SnO2 (P42/mnm) heavily doped with Mo to 1.1×10²¹ cm⁻³ (4.17% substitution of Sn), periodic array of neutral dopants, at the undoped r2SCAN lattice, no spin-orbit coupling by r2SCAN meta-GGA (remark: not checked against measurements; dopant states pin the Fermi level, so the carrier count is an estimate) → proportion of the CBM wavefunction residing on Mo 1.0 %, E_c(minority spin) − E_c(majority spin) 0.012 eV
β-Ga2O3 (C2/m) with 4.17% Mo occupancy of the Ga sublattice (N_Mo = 1.6×10²¹ cm⁻³), periodic array of neutral dopants, site beside 6 O, at the undoped r2SCAN lattice, no spin-orbit coupling by HSE06 on r2SCAN geometries (remark: not checked against measurements) → proportion of the CBM wavefunction residing on Mo 0.9 %, E_c(minority spin) − E_c(majority spin) 0.021 eV